Computed values

Crystal, Space group, Case, expt., Theory, Remark, Result
orthorhombic Al3NPAs, "Imm2, No. 44", -3% (001) biaxial strain, -, vdW-DF3-opt2, -, volume 16.9 Å³/atom
tetragonal AlHfSe, "P4/nmm, No. 129", -, -, HISS, without LO-TO splitting, highest zone-center phonon 402 cm-1
monoclinic InK2RbCl4, "P2/m, No. 10", "ε_biax = +1.5% in the (001) plane, all other strains zero", -, PBEsol, -, "energy relative to the unstrained cell 1.762 meV/atom; mean in-plane stress, positive in tension 0.575 GPa"
tetragonal Al3P2As, "I-4m2, No. 119", -, -, PET-OMAD-S+D3(BJ) (machine-learned potential), -, shear modulus (Hill average) 39.86 GPa; Young's modulus (Hill average) 102.9 GPa; elastic constant C11 144.7 GPa; elastic constant C12 37.33 GPa; elastic constant C13 64.54 GPa; elastic constant C33 116.4 GPa
B-V2O5, "C2/c, No. 15", +4.5% (010) biaxial strain, unstrained V2O5 (Pmmn): band gap 2.1 eV, r2SCAN, -, calculated band gap 1.56 eV
monoclinic NbTiSe4, "P2/m, No. 10", -, -, PBEsol+DMFT, -, largest lasting moment of a d shell in the paramagnet 0.161 μB; largest instantaneous moment of a d shell 1.696 μB; mass enhancement of the quasiparticles 1.124
tetragonal NiRhTi2, "P4/mmm, No. 123", at the lattice parameters of Sc2RhNi, -, HSE06, -, calculated band gap 0.00 eV
tetragonal TiBaN2, "I-42d, No. 122", -, -, TASK, -, electron effective mass 2.11 m_e